Zn₄Ga₄Al (space group I4/mmm, tetragonal); DFT-r2SCAN; states at the Fermi level: 0.33 per eV per atom
Fe₃B₄ (space group Immm, orthorhombic); DFT-r2SCAN; states at the Fermi level: 0.26 per eV per atom
PdTeS (space group P3m1, trigonal); r²SCAN+rVV10; states at the Fermi level: 0.38 per eV per atom
Sr₃Ag₂Zn₉ (space group Immm, orthorhombic); DFT-r2SCAN; states at the Fermi level: 0.38 per eV per atom